DFT-PBEsol gives beryllium zinc mercury telluride (BeZnHg3Te5) (space group Pm, monoclinic) (-1% biaxial strain parallel to (001)) a calculated band gap of 0.0 eV.